Simulation summary

With r2SCAN, we obtain for Cr₂₅Ge₃ (P-4m2) a density ρ of 6.91 g/cc, a decomposition energy ΔE_d (compound minus competing phases) of 18 meV per atom, an energy of cohesion of 3.51 eV atom⁻¹ and a density of states at the Fermi energy of 0.43 per eV per atom.
With r²SCAN+rVV10, we obtain for Bi2ZrSnS6 (Cmc21) a density ρ of 5.28 g/cc, a decomposition energy ΔE_d (compound minus competing phases) of 33 meV per atom and an energy of cohesion of 4.14 eV atom⁻¹.
With r²SCAN+rVV10, we obtain for Mg2Ti(CN2)N2 (Pm) a density ρ of 3.37 g/cc, a decomposition energy ΔE_d (compound minus competing phases) of 70 meV per atom and an energy of cohesion of 5.57 eV atom⁻¹.
As measured, FeSi (cubic, P213) has a density of 6.1 g/cm³ (298 K). Calculations on iron monosilicide (P4/mmm) with r2SCAN yield a density ρ of 6.34 g/cc, an energy of cohesion of 4.90 eV atom⁻¹ and a density of states at the Fermi energy of 0.106 per eV per atom.
Calculations on CuIn₃O₆ (Ia-3) with r2SCAN yield a density ρ of 6.82 g/cc, a decomposition energy ΔE_d (compound minus competing phases) of 71 meV per atom and an energy of cohesion of 4.29 eV atom⁻¹.
With r²SCAN+rVV10, we obtain for InBS₃ (Cc) a density ρ of 3.80 g/cc, a decomposition energy ΔE_d (compound minus competing phases) of 84 meV per atom and an energy of cohesion of 4.18 eV atom⁻¹.
With r²SCAN+rVV10, we obtain for Tl₂Te₃O₇ (P-1) a density ρ of 7.12 g/cc, a decomposition energy ΔE_d (compound minus competing phases) of 3 meV per atom and an energy of cohesion of 3.76 eV atom⁻¹.
With r2SCAN, we obtain for MgNpRuO₆ (Cmm2) a density ρ of 7.23 g/cc, a decomposition energy ΔE_d (compound minus competing phases) of 18 meV per atom, an energy of cohesion of 5.67 eV atom⁻¹ and a density of states at the Fermi energy of 0.14 per eV per atom.